Computed values

OsGe2 (P4/mmm) was studied in DFT (PBEsol), where its shear modulus μ equals 69 GPa and its Young modulus equals 181 GPa. Within r2SCAN+rVV10, with independent particles, Al5Se8 (F-43m) is found to have an optical constant k of the film at 193 nm of 2.31, a n (film, λ = 193 nm) of 2.57 and a film thickness required to reach an optical density of 3 at 193 nm of 44 nm.